Calculated properties

## perovskite BaTiO$_{3}$ with 1 substitutional In_Ti and 1 interstitial H in 8 formula units, lowest arrangement found, stress-free, space group P1, pseudocubic axes a ≤ b ≤ c
PBEsol results
remark: not checked against measurements; the cell is polar, so this may be a frozen ferroelectric's response; includes local shifts around the defects
P$_{ionic}$ from formal oxidation states: 17.8 μC cm⁻²

## perovskite BaTiO$_{3}$ with 1 substitutional Al_Ti and 1 interstitial H in 8 formula units, lowest arrangement found, stress-free, space group P1, pseudocubic axes a ≤ b ≤ c
LDA results
remark: not checked against measurements; the cell is polar, so this may be a frozen ferroelectric's response; includes local shifts around the defects
P$_{ionic}$ from formal oxidation states: 15.7 μC cm⁻²

## perovskite BaTiO3 with 2 Bi for Ba and 2 Sc for Ti in 8 formula units, one quasi-random cell, stress-free, space group Cm, pseudocubic axes a ≤ b ≤ c
r²SCAN+rVV10 results
remark: not checked against measurements; the cell is polar, so this may be a frozen ferroelectric's response; includes local shifts around the defects
P$_{ionic}$ from formal oxidation states: 41.4 μC cm⁻²

## TiO$_{2}$:Y,Sb (rutile, 1 Y_Ti + 1 Sb_Ti in 16 f.u.), lowest arrangement found, stress-free, space group Cm, the ideal rutile cell's axes a ≤ b
r²SCAN+rVV10 results
remark: not checked against measurements; the rutile cell can't hold a distortion that may lower it; functionals disagree on how polar it is; the cell is polar, so this may be a frozen ferroelectric's response; undoped rutile TiO2 comes out much too soft; includes local shifts around the defects
P$_{ionic}$ from formal oxidation states: 7.4 μC cm⁻²